We ran r2SCAN+rVV10 on monoclinic (P21/c) Hf0.5Zr0.5O2 with Ge on 3.12% of the cation sites (stress-free, one quasi-random Zr16Hf15GeO64 cell) and found that its monoclinic cell angle is 99.0 ° and its cell volume divided by the number of cation sites is 34.59 Å³. When vacancy-compensated Lu-doped ZrO₂ (monoclinic, P21/c) with 6.25% Lu on cation sites and 1.56% vacancies on O sites (0% biaxial strain relative to the polar phase's (001) plane, lowest-energy orientation for this phase, one Zr₃₀Lu₂O₆₃ SQS cell) is calculated with r2SCAN+rVV10, the monoclinic cell angle is 98.6 °, the cell volume divided by the number of cation sites is 35.00 Å³ and the mean biaxial stress (tension positive) is -1.0 GPa. When vacancy-compensated Ba-doped ZrO₂ (monoclinic, P21/c) with 3.12% Ba on cation sites and 1.56% vacancies on O sites (fully relaxed, single Zr₃₁BaO₆₃ SQS) is calculated with r2SCAN+rVV10, the monoclinic cell angle is 98.8 ° and the cell volume divided by the number of cation sites is 35.25 Å³. We ran r2SCAN+rVV10 on monoclinic (P21/c) HfO2 with La on 9.38% of the cation sites and P on 9.38% of the cation sites (stress-free, one quasi-random Hf26La3P3O64 cell) and found that its monoclinic cell angle is 97.3 ° and its cell volume divided by the number of cation sites is 35.68 Å³.